Calculations on BaLaPd<sub>2</sub>As<sub>2</sub> [P-3m1] with PET-OMat-S (machine-learned potential) yield a shear modulus (Hill average) of 25.00 GPa, a Young's modulus (Hill average) of 67.01 GPa, an elastic constant C11 of 123.7 GPa, an elastic constant C12 of 78.89 GPa, an elastic constant C13 of 40.37 GPa and an elastic constant C33 of 88.11 GPa. With EAM (force field), we obtain for PtCuAl6 [P4/mmm] a bulk modulus of 101 GPa. Calculations on ScNbS<sub>4</sub> [P2/c] with HSE06 yield a calculated smallest direct gap of 0.919 eV. With PET-OMat-S (machine-learned potential), we obtain for R-Nb<sub>2</sub>O<sub>5</sub> (uniaxially strained by -3% along [001]) an energy relative to the unstrained cell of 8.865 meV/atom and a uniaxial stress, positive in tension of -7.021 GPa.